1T-niobium disulphide, neutral S vacancy defect (VS), S-rich limit
functional: r2SCAN+rVV10
unrelaxed formation energy: 3.22 eV
change of net moment: 0.0 μB

tin(II) monofluorophosphate (space group P21/c), C-on-O substitution (CO), 4e (0.31, 0.19, 0.54)
functional: r2SCAN+rVV10 with HSE06 band edges
unpaired electrons (charge +2): 0.00
unpaired electrons (charge +1): 1
unpaired electrons (charge 0): 0.00
unpaired electrons (charge -1): 1
unpaired electrons (charge -2): 0.00

C40 CrSi2 (space group P6222), (10-10) surface, ending in half a plane of Si over Cr
functional: r²SCAN
work function: 4.57 eV
observed: CrSi2 (P6222): work function 3.78 eV

ThPSe (space group P4/nmm), (0 0 1)-oriented surface, Se-terminated, with Th beneath
functional: r²SCAN
surface energy: 0.36 J/m²